Calculated properties

formula & case & functional & remark & nuclear quadrupole interaction constant C_Q(¹¹⁵In) [MHz] \\
\hline
amorphous InGaZnO4 & In atom (bonded to 6 O; 3.51 Å from the defect) at an O vacancy (charge +2; the missing O was bonded to 2 Ga and 1 Zn; nearest metals Ga at 2.3 Å, Zn at 2.6 Å, Ga at 3.0 Å, Ga at 3.4 Å and Zn at 3.4 Å) & LAK on r²SCAN geometries & such values missed their lab check, which had only other elements; a learned potential made the glass & 187 \\